{"compound": "aqueous Si-N scission with HF2⁻ as the etching species (Si(CH3)3-NHSiH3 cluster for SiCN)", "system": "3 further explicit waters, etchant at 1 mol/L, associative path", "method": "r²SCAN-D4/SMD//B3LYP-D4", "remark": "this method missed its lab check", "Gibbs free energy of association of the separated reactants into the reactant complex at 25 °C [kJ mol⁻¹]": 21.7, "G_rel of the 1st TS (forming Si–F bond, 25 °C, zero at separated reactants) [kJ mol⁻¹]": 76.4, "Gibbs free energy of the intermediate (adduct) relative to the separated reactants at 25 °C [kJ mol⁻¹]": 47.7, "relative free energy of the product complex (PC) at 25 °C, with the sum of the isolated reactants set to zero [kJ mol⁻¹]": -8.7}
{"compound": "N dangling bond (backed by two Si) with O in place of the N near the interface of Si3N4 on Si(001)", "system": "0.6 Å into the amorphous Si3N4 from interface 2", "method": "HISS", "remark": "one site in one model; shallow levels aren't counted", "stable charge q for EV ≤ EF ≤ EC of Si [e]": 0.00}
{"compound": "HF2⁻-induced Si–N bond scission at the Si(OH)2-NH unit of the silicon nitride model ring Si(OH)2NH(SiH2NH)3 in water", "system": "3 further explicit waters, etchant at 1 mol/L, an alternative to the lowest path found, associative path", "method": "r²SCAN-D4/SMD//B3LYP-D4", "remark": "this method missed its lab check; ωB97M-V's Si-N barriers are far below those from measured etch rates", "Gibbs free energy barrier at 25 °C (largest rise from the reactants or any preceding minimum) [kJ mol⁻¹]": 54.4}
{"compound": "the reactant complex of the gas-phase abstraction Ga(C2H5)3 + H → Ga(CH3CH)(C2H5)2 + H2", "system": "doublet", "method": "r²SCAN-D4//ωB97X-D3(BJ)", "remark": "not checked against measurements", "H_rel (298 K, separated reactants as zero) [kJ mol⁻¹]": -93.8}
{"compound": "gaseous Ru(CO)3(py)", "system": "name: tricarbonyl(pyridine)ruthenium", "method": "ωB97X-D3(BJ)", "Ru Hirshfeld charge [e]": 0.12, "Hirshfeld q_min(CO ligand) [e]": -0.13, "highest net charge on an individual carbonyl ligand from Hirshfeld population analysis [e]": -0.10, "Hirshfeld charge on the pyridine ligand [e]": 0.24}
{"compound": "TiAlN2", "space_group": "I41/amd", "system": "fluorine interstitial (F_i), most stable site, F takes a site of N and pushes that atom out, F next to 2 Al and 3 Ti and 1 N, host N displaced off the lattice sites, F taken from F2 gas", "method": "r²SCAN+rVV10 on rescaled r²SCAN geometries", "remark": "not checked against measurements", "solution energy without ZPE correction [eV]": 1.85, "dissolution energy with r2SCAN zero-point correction [eV]": 1.89}
{"compound": "amorphous In-Ga-Zn-O (In:Ga:Zn = 5:1:6)", "system": "10 non-hydroxyl O atoms (those within 4 Å of the defect) at interstitial H (charge -1; as a hydroxyl; nearest metals Zn at 2.4 Å, Ga at 2.5 Å, Zn at 2.6 Å, In at 2.8 Å and In at 3.0 Å)", "method": "r2SCAN", "remark": "not checked against measurements; a learned potential made the glass; it may ionize in a larger cell; metals trap two of the electrons, and in HSE06 such forms are almost never as stable as charge +1; without the cell's charged background, about 0.2 eV higher per unit of positive charge", "mean O 1s ΔBE (initial state, same atoms, defective minus defect-free) [eV]": -0.10}
{"compound": "Al interstitial in a-Si2N2O", "system": "Fermi level at mid-gap", "method": "PBEsol on r²SCAN geometries", "remark": "not checked against measurements; a learned potential made the glass; the guest binds to a flaw of the glass in some cells; this method may prefer other sites", "energetically favored charge state [e]": 1}
{"compound": "CH3CN(a) → CH2CN(a) + H(a) on CoSi(100)-Co/Si", "method": "harmonic transition-state theory on RPBE//rev-vdW-DF2", "log10 kf(200 °C) in s⁻¹": 1.0, "log10 kf(300 °C) in s⁻¹": 3.1, "log10 kf(400 °C) in s⁻¹": 4.5, "log10 of the reverse rate constant in s⁻¹ at 300 °C, per site at unit coverages": 8.1, "common logarithm of the reaction probability per molecule striking the surface from the gas at 300 °C": -8.8}
{"compound": "amorphous In-Ga-O with In:Ga = 1:1", "system": "In atom (with a share of the trapped electrons; neighbours O at 2.09, 2.13, 2.19 and 2.26 Å; nearest metal Ga at 3.01 Å; 1.82 Å from the defect) at an O vacancy (charge 0; the missing O was bonded to 3 In and 1 Ga; nearest metals Ga at 1.8 Å, In at 1.8 Å, In at 2.2 Å, In at 2.5 Å and Ga at 3.3 Å)", "method": "LAK ΔSCF on r²SCAN geometries", "remark": "not checked against measurements; a learned potential made the glass", "In 3d core-level binding energy shift relative to the In average in the defect-free film [eV]": -0.32}
{"compound": "MoO2Cl2 on the 2×1 Si(100) surface, each dimer half NH2- and half H-terminated, with the NH2 ends all on one side of the row", "system": "coverage 0.85 per nm², intact", "method": "r²SCAN+rVV10", "remark": "at best metastable, as a reacted form is lower in r2SCAN+rVV10", "shortest interfacial Mo-N bond, adsorbate Mo to substrate N [Å]": 2.35, "largest adsorption-induced change in Mo-Cl bond length [Å]": 0.173, "largest adsorption-induced change in Mo-O bond length [Å]": 0.034}
{"compound": "gas-phase reaction Mo(CO)5 + SiH3OH → MoH(OSiH3)(CO)5", "system": "second reactant: a molecular model of a lone silanol, in its smallest model; surface modeled: silica", "method": "PBE0-D3(BJ)//ωB97X-D3(BJ)", "remark": "not checked against measurements", "ΔHr(T = 298 K) [kJ mol⁻¹]": 11.8}
{"compound": "monoclinic P21/c Hf0.5Zr0.5O2 with 6.25% cation-site Ga doping and 1.56% of O sites vacant for charge compensation", "system": "clamped to the polar phase's (111) plane at +3% biaxial strain, in its own lowest orientation, one quasi-random Hf15Zr15Ga2O63 cell", "method": "r²SCAN+rVV10", "volume/cation [Å3]": 33.81, "average biaxial film stress σf (compressive negative) [GPa]": 0.2}
{"compound": "reaction of Zr(OH)3(NHZr(OH)3) with HF in water to yield Zr(OH)3(NH2) and ZrF(OH)3", "system": "undissociated molecules at 1 mol/L in pure water, no explicit solvent", "method": "r²SCAN-D4/SMD//B3LYP-D4", "remark": "checked against only a few measurements; the continuum hydrates HF too weakly", "free energy of reaction ΔGr (T = 25 °C) [kJ mol⁻¹]": -131.0}
{"compound": "gas-phase dissociative electron attachment e⁻ + SiCl3(Me-amd) → SiCl2(Me-amd)⁻ (rearranged) + Cl", "system": "Me-amd: N,N'-dimethylacetamidinato", "method": "ωB97M-V//ωB97X-D3(BJ)", "remark": "not checked against measurements", "thermochemical threshold Eth(0 K) [eV]": 2.44}
{"compound": "CH3CHCHCH2(ads) → CH2CHCHCH2(ads) + H(ads) on the Ru(10-15) surface", "method": "harmonic transition-state theory on optB88-vdW//rev-vdW-DF2", "remark": "the same calculation in rev-vdW-DF2 missed its lab check on barriers", "log10 kf(200 °C) in s⁻¹": 11.7, "log10 kf(300 °C) in s⁻¹": 11.9, "log10 kf(400 °C) in s⁻¹": 12.0, "log10 of the reverse rate constant in s⁻¹ at 300 °C, per site at unit coverages": 6.8}
{"compound": "Ge–Ge bond-breaking reaction of F⁻ with GeH(GeH3)(SiH3)-GeH3, a cluster model for SiGe, in water", "system": "3 further explicit waters, etchant at 1 mol/L, direct path with no adduct", "method": "ωB97M-V/SMD//B3LYP-D4", "remark": "this method missed its lab check", "Gibbs free energy of association of the separated reactants into the reactant complex at 25 °C [kJ mol⁻¹]": 33.9, "intermediate free energy referenced to the free reactants (bond broken, entering group bonded to the centre, 25 °C) [kJ mol⁻¹]": 137.7, "ΔG(separated reactants → TS2) for Ge–O bond formation with transfer of H at 25 °C [kJ mol⁻¹]": 163.4, "relative free energy of the product complex (PC) at 25 °C, with the sum of the isolated reactants set to zero [kJ mol⁻¹]": 70.3}
{"compound": "the gas-phase dissociation C2F5I → CF2ICF2 + F", "system": "parent molecule: pentafluoroiodoethane", "method": "PBE0-D3(BJ)//ωB97X-D3(BJ)", "remark": "not checked against measurements", "bond dissociation energy at 0 K [eV]": 5.04}
{"compound": "amorphous HfO2 between W(110) electrodes with 6.2 more O per nm²", "system": "O atom (bonded to 4 Hf at 2.09 to 2.26 Å; 3.6 Å into the amorphous HfO2 from the electrode's outer plane) in a stack", "method": "LAK ΔSCF on r²SCAN geometries", "remark": "atoms' shifts narrowly missed their lab check; one small model of the interface; the stack has a lower, rebuilt form; the shift's zero is unsure by a few tenths of an eV", "O 1s XPS chemical shift referenced to the average binding energy of amorphous HfO2 sites 3 to 5.5 Å from the metal [eV]": -0.07}
{"compound": "amorphous Al2O3 with 7.2 OH per nm²", "system": "reaction O-H* + Ru(EtCp)2 → O-Ru(EtCp)* + EtCpH (Ru(EtCp)2 = bis(ethylcyclopentadienyl)ruthenium) at a full inhibitor layer of ethanol (bound by EtOH + OH* → C2H5O* + H2O; 5.4 per nm²), 1.11 nm² cell, gas at 10 Pa", "method": "transition-state theory on ωB97M-V//r²SCAN+rVV10", "remark": "not checked against measurements; a higher saddle may lie on the way; from a constrained structure, not a true saddle; one patch of a glass that a learned potential made; the slab has a lower form; with estimated vibrations", "base-10 logarithm of the per-site net rate in s⁻¹ at 150 °C, assuming no competing reactions": -47.1, "base-10 logarithm of the per-site net rate in s⁻¹ at 250 °C, assuming no competing reactions": -38.5, "base-10 logarithm of the per-site net rate in s⁻¹ at 350 °C, assuming no competing reactions": -32.7}
{"compound": "Cu", "space_group": "Fm-3m", "system": "in uniaxial strain normal to (100), lateral lattice held", "method": "r2SCAN", "remark": "past the first instability in r2SCAN", "interatomic distance for the most elongated Cu–Cu neighbor pair under 30% tensile strain [Å]": 2.930, "interatomic distance for the most elongated Cu–Cu neighbor pair under 33% tensile strain [Å]": 2.973, "interatomic distance for the most elongated Cu–Cu neighbor pair under 36% tensile strain [Å]": 3.016, "interatomic distance for the most elongated Cu–Cu neighbor pair under 39% tensile strain [Å]": 3.059, "interatomic distance for the most elongated Cu–Cu neighbor pair under 42% tensile strain [Å]": 3.103}
{"compound": "amorphous In-Ga-Zn oxide (In:Ga:Zn = 1:1:2)", "system": "O atom (bonded to 2 In, 1 Ga and 1 Zn; 2.78 Å from the defect) at an O vacancy holding one H (charge +1; as H on metal; the missing O was bonded to 1 In, 1 Ga and 2 Zn; nearest metals Zn at 1.6 Å, In at 2.0 Å, Ga at 2.5 Å, Zn at 3.1 Å and Zn at 3.3 Å)", "method": "LAK on r²SCAN geometries", "remark": "such values missed their lab check; a learned potential made the glass; includes a lasting rearrangement of the glass", "NQCC C_Q for ¹⁷O [MHz]": 3.68}
{"compound": "gaseous SiClI3", "system": "10 Pa in 100 Pa of N2", "method": "unimolecular rate theory on ωB97M-V//PBE0-D3(BJ)", "remark": "this method missed its lab check on main-group rates", "common logarithm of the upper bound to the total one-step unimolecular thermal decomposition rate in s⁻¹ at 100 °C": -21.6, "common logarithm of the upper bound to the total one-step unimolecular thermal decomposition rate in s⁻¹ at 200 °C": -14.1, "common logarithm of the upper bound to the total one-step unimolecular thermal decomposition rate in s⁻¹ at 300 °C": -9.3, "common logarithm of the upper bound to the total one-step unimolecular thermal decomposition rate in s⁻¹ at 400 °C": -6.1, "temperature giving an upper bound of 0.01 s⁻¹ on the total first-order rate constant for one-step unimolecular decomposition [°C]": 600}
{"compound": "a-Si3N4 with 4.3 NH2/nm² and 4.3 NH/nm²", "system": "reaction [C2H3O2]* + HfCl4 → Cl* + [C2H3O2]HfCl3 at a full inhibitor layer of acetic acid (bound by AcOH + NH2* → C2H3O2* + NH3; 4.3 per nm²), less one molecule per cell,, 1.16 nm² cell", "method": "rev-vdW-DF2//r²SCAN+rVV10", "remark": "not checked against measurements; its edge-sharing tetrahedra may be unusually reactive; one patch of a glass that a learned potential made; the slab has a lower form", "transition-state energy referenced to the reactants at infinite separation [eV]": 0.44, "activation barrier from the adsorbed state [eV]": 2.21, "final-state energy with products adsorbed, relative to reactants at infinite separation [eV]": -1.00, "reaction energy from the separated reactants to the separated products [eV]": 0.02}
{"compound": "aqueous-phase reaction of [Cu(NO3)(H2O)5]⁺ with NO3⁻ giving [Cu(NO3)2(H2O)4] + H2O", "system": "ligand, in any protonation state: nitrate", "method": "ωB97M-V/SMD//B3LYP-D4 with no outer waters", "remark": "this method missed its lab check; the method's mean absolute error on like measurements is 8.1 log units", "log₁₀ K_bind (25 °C)": 1.0, "standard Gibbs free energy of reaction at 25 °C [kJ mol⁻¹]": -5.6}
{"compound": "N diffusing along the Σ11 (113)[1-10] STGB of fcc Rh", "method": "RPBE", "remark": "the same calculation in r2SCAN missed its lab check", "energy barrier for interstitial nitrogen migration parallel to [1-10] [eV]": 0.79, "energy barrier for interstitial nitrogen migration parallel to [33-2] [eV]": 0.87}
{"compound": "gaseous TaF4(NHtBu)⁻", "system": "doublet, anion of: (tert-butylamido)tetrafluorotantalum", "method": "ωB97X-D3(BJ)", "∠(F–Ta–N)_max [degrees]": 111}
{"compound": "non-crystalline InGaZnO4 formed by cooling at 270 kelvin per picosecond", "system": "O atom (bonded to 3 Ga; 2.89 Å from the defect) at an O vacancy holding one H (charge -1; as H on metal; the missing O was bonded to 2 In and 1 Ga; nearest metals Zn at 1.5 Å, In at 1.9 Å, Zn at 2.1 Å, Zn at 2.6 Å and Ga at 3.0 Å)", "method": "r2SCAN", "remark": "not checked against measurements; a learned potential made the glass; metals trap two of the electrons, and in HSE06 such forms are almost never as stable as charge +1; includes a lasting rearrangement of the glass; without the cell's charged background, about 0.2 eV higher per unit of positive charge; with the core hole its sign may differ", "initial-state O 1s binding energy relative to the average for oxygen in the defect-free film [eV]": 0.25, "initial-state O 1s core-level binding energy shift relative to the same atom in the defect-free structure [eV]": 0.15}
{"compound": "the aqueous cleavage of the Ge-Si bond of Ge(SiH3)F2-SiH3 (a cluster model of SiGe) by F⁻", "system": "3 further explicit waters, etchant at 1 mol/L, associative path", "method": "r²SCAN-D4/SMD//B3LYP-D4", "remark": "this method missed its lab check", "relative Gibbs energy of IM3 at 25 °C (bond broken, new group bound to the center, separated reactants = 0) [kJ mol⁻¹]": 116.5, "relative free energy of the product complex (PC) at 25 °C, with the sum of the isolated reactants set to zero [kJ mol⁻¹]": -29.3}
{"compound": "organosilicate glass (SiCOH) with 25% of its bridges as Si-CH2-Si (Si32C16O48H32 model)", "system": "one CO2 molecule, at one cell's lowest site, centred 2.9 Å from the nearest atom of the undisturbed glass, closest contact O to H 2.66 Å, at rest", "method": "r²SCAN+rVV10", "remark": "the glass is a bond-switching model", "total Bader charge of the molecule [e]": -0.02, "largest bond distance within the molecule [Å]": 1.170, "maximum displacement d_max of any glass atom [Å]": 0.13, "energy cost of deforming the glass [eV]": 0.01}
{"compound": "amorphous In-Zn-O with In:Zn = 5:1", "system": "O atom (neighbours In at 2.09 Å (which has 4 O), In at 2.13 Å (4 O), In at 2.26 Å (6 O), In at 2.34 Å (6 O); 2.61 Å from the defect) at an O vacancy (charge +2; the missing O was bonded to 3 In and 1 Zn; nearest metals Zn at 2.5 Å, In at 2.6 Å, In at 2.7 Å, In at 2.7 Å and In at 3.0 Å)", "method": "LAK ΔSCF on r²SCAN geometries", "remark": "not checked against measurements; a learned potential made the glass; without the cell's charged background, about 0.2 eV higher per unit of positive charge", "O 1s core-level binding energy shift relative to the O average in the defect-free film [eV]": 0.82}
{"compound": "SiO2 (amorphous, dried, strained and exposed Si, free OH: 1.4/nm²)", "system": "surface Si atom (bonded to 3 O, and to O of the adsorbate; 1.6 Å below the adsorbate-free surface's top heavy atom) beside reacted Hf(OMe)4 (split into C3H9HfO3 (on O and Si) and CH3O (on Si)), coverage 0.69 per nm²", "method": "PBEsol ΔSCF on r²SCAN+rVV10 geometries", "remark": "its lab check passed, but had no case like this; one small patch, and a learned potential made the glass; the surface is metastable, as it has a lower form; other products may be lower", "binding energy Eb of the silicon 2p3/2 level with respect to the vacuum level of the surface without adsorbates (calibrated to one measured line) [eV]": 109.38, "Si 2p3/2 binding energy shift relative to the substrate peak [eV]": 0.81}